Calculated properties

monoclinic BiBa5SbO2 [Cm, No. 8] by r2SCAN -> excess enthalpy over a mechanical mixture of C2/m Ba5Bi2O2 and C2/m Ba5Sb2O2 0.361 meV per atom